With PBE0-D3(BJ), we obtain for gaseous BeCl2 a r(Be-Cl) between the central atom and the ligand of 1.797 Å, an intrinsic atomic orbital charge on the central Be of 1.52 e and a QTAIM charge on the central Be of 1.70 e.